compound	theory	volume per atom [Å³ per atom]
rock-salt BaO	r2SCAN	21.6